{"formula": "diffusion of Hf along the fcc Cu Σ5 (310)[001] symmetric tilt GB", "xc": "RPBE", "remark": "the same calculation in r2SCAN missed its lab check; may depend on the cell's width", "activation energy for migration of the Hf interstitial or interstitialcy along [001] [eV]": 1.49, "activation energy for migration of the Hf interstitial or interstitialcy along [1-30] [eV]": 1.70}